Compound, Symmetry, System, Method, Remark, ²⁹Si isotropic hyperfine coupling constant [MHz], Axial component b of the ²⁹Si hyperfine tensor (A∥ = a + 2b) [MHz]
diamond cubic Si, Fd-3m, "substitutional iron atom (Fe_Si), charge +1, spin 3/2, about Cs symmetry, nucleus: Si with 4 Si at 2.36 to 2.38 Å, 3.8 Å from the atom with the most spin, mean of 2 alike", DD-PBE0 on HSE06 geometries, not fully relaxed; may be spin-contaminated; not a gapped ground state in this method; sensitive to the k-mesh; the isotropic part lacks core polarization, -4.00, 0.27